Simulation summary

zircon-type HfSiO$_4$, Al replacing Si neighboring N replacing O, charge +1, spin 1/2, about C1 symmetry / r²SCAN on HSE06 geometries (remark: this charge is never the stable one) / net spin on all the Al atoms 0.00 electrons / net spin on all the Hf atoms -0.01 electrons / net spin on all the N atoms 0.81 electrons / net spin on all the O atoms 0.18 electrons / net spin on all the Si atoms 0.01 electrons
monoclinic HfO$_2$, Al replacing Hf neighboring Ta replacing Hf, charge +1, spin 1/2, about C1 symmetry / DD-PBE0 on HSE06 geometries (remark: a lower, rearranged state exists) / net spin on all the Al atoms -0.01 electrons / net spin on all the Hf atoms -0.02 electrons / net spin on all the O atoms 1.03 electrons / net spin on all the Ta atoms 0.00 electrons
quartz (SiO$_2$) (space group P3$_2$21, No. 154), Al replacing Si neighboring interstitial Na, charge +1, spin 1/2, about C1 symmetry / HSE (remark: HSE06, which gave the structure, may spread the hole too far) / net spin on all the Al atoms -0.01 electrons / net spin on all the Na atoms 0.00 electrons / net spin on all the O atoms 1.02 electrons / net spin on all the Si atoms -0.01 electrons
corundum (Al$_2$O$_3$), Pd replacing Al, charge -1, spin 1, about C3 symmetry / PBEsol on HSE06 geometries / net spin on all the Al atoms 0.01 electrons / net spin on all the O atoms 0.73 electrons / net spin on all the Pd atoms 1.26 electrons
HfZrO$_4$ (space group Pc, No. 7), Al replacing Hf neighboring Al replacing Zr, polar orthorhombic phase, Hf and Zr in alternate (001) planes, charge -1, spin 1/2, about C1 symmetry / DD-PBE0 on HSE06 geometries (remark: this charge is never the stable one) / net spin on all the Al atoms -0.01 electrons / net spin on all the Hf atoms -0.01 electrons / net spin on all the O atoms 1.03 electrons / net spin on all the Zr atoms -0.01 electrons
AlN, W replacing Al, charge -1, spin 2, about Cs symmetry / PBEsol on HSE06 geometries (remark: sensitive to the k-mesh) / net spin on all the Al atoms 0.70 electrons / net spin on all the N atoms 1.01 electrons / net spin on all the W atoms 2.29 electrons
baddeleyite (ZrO$_2$), Al replacing Zr neighboring F replacing O, charge +1, spin 1/2, on the O site with 3 Zr at a mean 2.09 Å, about C1 symmetry / PBEsol on HSE06 geometries (remark: a lower, rearranged state exists) / net spin on all the Al atoms 0.00 electrons / net spin on all the F atoms 0.00 electrons / net spin on all the O atoms 1.02 electrons / net spin on all the Zr atoms -0.02 electrons